DFT-r2SCAN predicts that a (02-27) slab of ScTi2Mo2Tc2 [R-3m, #166] has an E_surf of 2.55 J/m2.

DFT-r2SCAN predicts that the (10-10) surface of MgZn4S5 [P3m1] has an E_surf of 0.52 J/m2.

HSEsol gives Mg11InSe8S4 [P1, #1] a theoretical band gap of 1.37 eV.

a learned potential, on a structure that the potential relaxed and DFT didn't gives CaPbN [P4/nmm, #129] a volume after relaxation with a machine-learning interatomic potential instead of DFT of 20.74 Å3/atom, a ΔEf with both energy and relaxation from an ML potential instead of DFT of -0.450 eV per atom and a ΔE_MLIP vs. competing phases (MLIP-relaxed, not DFT-relaxed) of 67 meV atom⁻¹.

DFT-r2SCAN predicts that ZnAlCrS4 [P3m1, #156] has a shear modulus of 30 GPa and a modulus of elasticity in tension of 77 GPa.

DFT-HSE06 predicts that KBiTiO4 [P21/c] has a theoretical band gap of 3.80 eV.

r²SCAN+U gives Sr8Cu4(AsO4)7(CO3)F [Pm, #6] a magnetic moment of 0.00 μB/atom.

DFT-r2SCAN gives Zr2NbGe2 [Cmmm, #65] an average energy of a set of vacancies of 1.95 eV.